Computed values

- Cu3Ga4GeSr2 (space group P-4m2, #115), Sn_Ge center, 1 of 4 replaced: HSE D(E) averaged from about 0.4 eV below to about 0.4 eV above E_F 0.330 states/eV per atom
- MnV15 (space group Cmmm, #65), W_V center (site 1 of 7), 1 of 30 replaced: r2SCAN+rVV10 D(E) averaged from about 0.4 eV below to about 0.4 eV above E_F 1.388 states/eV per atom